{"compound": "Ba2Zn4Al2SiGe", "space_group": "Amm2", "method": "HSE06", "density of states within about 0.2 eV of the Fermi level [states/eV per atom]": 0.288}
{"compound": "TiAuAl", "space_group": "P63/mmc", "method": "r2SCAN", "remark": "doubtful: the average over energy may be far from the value at the Fermi level itself, and can even change the other way", "density of states within about 0.2 eV of the Fermi level [states/eV per atom]": 0.865}
{"compound": "beta-ZrSi", "space_group": "Cmcm, No. 63", "system": "+2.4% uniaxial strain parallel to [010]", "method": "LDA", "density of states within about 0.2 eV of the Fermi level [states/eV per atom]": 0.297, "mean Fermi velocity [10⁵ m/s]": 4.982}
{"compound": "SrPbFeBiO6", "space_group": "F-43m", "method": "vdW-DF", "remark": "not the ground state; doubtful: the result may owe much to the strain of another method's geometry", "density of states within about 0.2 eV of the Fermi level [states/eV per atom]": 0.241, "spin polarisation near the Fermi level [%]": -87.35, "largest spin moment on one atom [μB]": 2.519}
{"compound": "Al4ZnPdY2", "space_group": "Amm2, No. 38", "method": "HSE06", "density of states within about 0.2 eV of the Fermi level [states/eV per atom]": 0.259}
{"compound": "L12 Al3Nb", "method": "LDA", "density of states within about 0.2 eV of the Fermi level [states/eV per atom]": 0.541, "mean Fermi velocity [10⁵ m/s]": 5.419}
{"compound": "IrRhCdGa", "space_group": "F-43m", "method": "r2SCAN", "density of states within about 0.2 eV of the Fermi level [states/eV per atom]": 0.285, "mean Fermi velocity [10⁵ m/s]": 8.053}
{"compound": "Ni4Co", "space_group": "Immm, No. 71", "method": "SCAN", "density of states within about 0.2 eV of the Fermi level [states/eV per atom]": 1.017, "spin polarisation near the Fermi level [%]": -72.60, "largest spin moment on one atom [μB]": 1.966}
{"compound": "AlPt4Ti", "space_group": "Cmmm, No. 65", "method": "TM", "density of states within about 0.2 eV of the Fermi level [states/eV per atom]": 0.434}
{"compound": "Al2CuRhTi2", "space_group": "P-6m2, No. 187", "method": "optB88-vdW", "density of states within about 0.2 eV of the Fermi level [states/eV per atom]": 0.799}
{"compound": "MgAg6Al", "space_group": "P4/mmm", "method": "PBEsol", "density of states within about 0.2 eV of the Fermi level [states/eV per atom]": 0.275}
{"compound": "AgNb2", "space_group": "I4/mcm, No. 140", "method": "r2SCAN", "remark": "doubtful: the average over energy may be far from the value at the Fermi level itself, and can even change the other way", "density of states within about 0.2 eV of the Fermi level [states/eV per atom]": 1.101}
{"compound": "ordered In0.75Al0.25As0.25Sb0.75", "space_group": "P3m1, No. 156", "system": "at the lattice parameters of Ga3AlAsSb3", "method": "mBEEF", "density of states within about 0.2 eV of the Fermi level [states/eV per atom]": 0.018}
{"compound": "Hf4N", "space_group": "Pm-3m, No. 221", "system": "-2.25% uniaxial strain parallel to [001]", "method": "PBEsol", "density of states within about 0.2 eV of the Fermi level [states/eV per atom]": 0.850, "energy relative to the unstrained cell [meV/atom]": 5.688, "uniaxial stress, positive in tension [GPa]": -4.704}
{"compound": "MoHfSi2C4", "space_group": "P3m1, No. 156", "method": "r2SCAN+SOC", "remark": "doubtful: the average over energy may be far from the value at the Fermi level itself, and can even change the other way", "density of states within about 0.2 eV of the Fermi level [states/eV per atom]": 0.326}
{"compound": "TaZrSeTe3", "space_group": "P3m1, No. 156", "system": "+0.5% equibiaxial strain in (0001)", "method": "HISS+SOC", "density of states within about 0.2 eV of the Fermi level [states/eV per atom]": 0.399}
{"compound": "Ge2RuNbO6", "space_group": "R3, No. 146", "method": "r2SCAN+rVV10", "density of states within about 0.2 eV of the Fermi level [states/eV per atom]": 0.364, "spin polarisation near the Fermi level [%]": -70.80, "largest spin moment on one atom [μB]": 0.556}
{"compound": "Si5C", "space_group": "P3m1, No. 156", "method": "HSE12s", "density of states within about 0.2 eV of the Fermi level [states/eV per atom]": 0.017}
{"compound": "LaBa3", "space_group": "I4/mmm, No. 139", "method": "LDA", "density of states within about 0.2 eV of the Fermi level [states/eV per atom]": 1.425, "mean Fermi velocity [10⁵ m/s]": 3.860}
{"compound": "Ti2VSi3", "space_group": "Amm2", "system": "-1.6% biaxial strain in the (100) plane", "method": "WC", "density of states within about 0.2 eV of the Fermi level [states/eV per atom]": 0.610}
{"compound": "In5Hf", "space_group": "Cmmm, No. 65", "method": "HSE06", "density of states within about 0.2 eV of the Fermi level [states/eV per atom]": 0.441}
{"compound": "PtB", "space_group": "P63/mmc, No. 194", "method": "PBEsol+SOC", "density of states within about 0.2 eV of the Fermi level [states/eV per atom]": 0.471}
{"compound": "Zr5Ti", "space_group": "C2/m, No. 12", "method": "HISS", "remark": "doubtful: it relaxed to a cell whose proportions differ from the given one's by over 8%", "density of states within about 0.2 eV of the Fermi level [states/eV per atom]": 1.024}
{"compound": "SnRhSr", "space_group": "P4/nmm, No. 129", "system": "+3% uniaxial strain parallel to [110]", "method": "rev-vdW-DF2", "density of states within about 0.2 eV of the Fermi level [states/eV per atom]": 0.834, "energy relative to the unstrained cell [meV/atom]": 5.659, "uniaxial stress, positive in tension [GPa]": 1.561}
{"compound": "Al2CuNiPt2", "space_group": "R3m, No. 160", "system": "shear strain of +4.5% between the [1-100] and [11-20] directions", "method": "PBEsol", "density of states within about 0.2 eV of the Fermi level [states/eV per atom]": 0.518, "energy relative to the unstrained cell [meV/atom]": 0.180, "shear stress [GPa]": 0.102}
{"compound": "Rh3Lu2Ge", "space_group": "R-3m, No. 166", "method": "r2SCAN", "density of states within about 0.2 eV of the Fermi level [states/eV per atom]": 0.536, "Drude plasma energy (mean over directions) [eV]": 4.351, "Drude plasma energy (in the basal plane) [eV]": 3.264, "Drude plasma energy (along c) [eV]": 5.958, "resistivity times mean free path, ρλ (mean over directions) [10⁻¹⁶ Ω m²]": 13.27, "resistivity times mean free path, ρλ (in the basal plane) [10⁻¹⁶ Ω m²]": 22.32}
{"compound": "SrYRu2Si2", "space_group": "P4mm", "system": "on the lattice of LaYRu2Si2", "method": "r2SCAN", "density of states within about 0.2 eV of the Fermi level [states/eV per atom]": 0.653, "Drude plasma energy (mean over directions) [eV]": 2.595, "Drude plasma energy (in the basal plane) [eV]": 2.585, "Drude plasma energy (along c) [eV]": 2.613, "resistivity times mean free path, ρλ (mean over directions) [10⁻¹⁶ Ω m²]": 20.71, "resistivity times mean free path, ρλ (in the basal plane) [10⁻¹⁶ Ω m²]": 20.60}
{"compound": "ErYC4", "space_group": "Cmmm, No. 65", "system": "at the lattice parameters of LaYC4", "method": "r2SCAN", "remark": "doubtful: the cell isn't fully relaxed", "density of states within about 0.2 eV of the Fermi level [states/eV per atom]": 0.646, "spin polarisation near the Fermi level [%]": -59.54, "largest spin moment on one atom [μB]": 2.663}
{"compound": "Hf5Cr", "space_group": "Cmmm", "method": "r2SCAN", "density of states within about 0.2 eV of the Fermi level [states/eV per atom]": 1.091}
{"compound": "GeSi5C2", "space_group": "Amm2", "system": "on the lattice of SnSi5C2", "method": "LDA", "density of states within about 0.2 eV of the Fermi level [states/eV per atom]": 0.212}
{"compound": "Zn2La2I", "space_group": "P-6m2, No. 187", "method": "HSE06", "density of states within about 0.2 eV of the Fermi level [states/eV per atom]": 0.773}
{"compound": "MnTe2", "space_group": "P-3m1, No. 164", "measured": "MnTe2 (pyrite, Pa-3): ordered moment 5 μB (for Mn)", "method": "LAK", "density of states within about 0.2 eV of the Fermi level [states/eV per atom]": 0.378, "mean Fermi velocity [10⁵ m/s]": 6.442, "spin polarisation near the Fermi level [%]": 68.59, "largest spin moment on one atom [μB]": 3.713}